Computed values

ordered Mg0.5Cd0.5Te0.75S0.25 (Pm, monoclinic)
functional: DFT (r2SCAN)
mean electron effective mass: 0.16 m_e

CsTlTaSI5 (Imm2, orthorhombic)
functional: DFT-PBEsol
remark: doubtful
mean electron effective mass: 0.70 m_e

LiAgGa2S4 (I-4, tetragonal)
functional: r2SCAN+D3(BJ)-ATM
mean electron effective mass: 0.26 m_e

KAuS2 (Pmmm, orthorhombic)
functional: MGGAC
mean electron effective mass: 0.39 m_e

ordered Na0.5Li0.5NbS2 (P-3m1, trigonal)
functional: TASK
mean electron effective mass: 0.64 m_e

Sr2InO3H (I4mm, tetragonal)
functional: r2SCAN+D3(BJ)
mean electron effective mass: 0.51 m_e

Ca2SbI (R-3m, rhombohedral)
functional: SCAN+rVV10
mean electron effective mass: 0.39 m_e

CdZn5S4Se2 (P3m1, trigonal)
functional: DFT-PBEsol
mean electron effective mass: 0.13 m_e

Sr2SF2 (I4/mmm, tetragonal)
functional: r2SCAN+D4
mean electron effective mass: 0.76 m_e

ordered InSiTe0.5S2.5 (Cm, monoclinic)
functional: BEEF-vdW
mean electron effective mass: 0.22 m_e

Li4AuNI2 (Immm, orthorhombic)
functional: DFT-PBEsol
remark: doubtful
mean electron effective mass: 0.26 m_e

HfGe4SiN8 (R3m, rhombohedral)
functional: DFT-PBEsol
mean electron effective mass: 0.31 m_e

Cs2GaScO4 (P2/m, monoclinic)
functional: DFT (r2SCAN)
mean electron effective mass: 0.45 m_e

Cs2LiSb (F-43m, cubic)
functional: TASK
mean electron effective mass: 0.24 m_e

Ge6SSeTe4 (P3m1, trigonal)
functional: r2SCAN+rVV10
mean electron effective mass: 0.23 m_e

InAl3PSb3 (R3m)
functional: DFT (r2SCAN)
mean electron effective mass: 0.18 m_e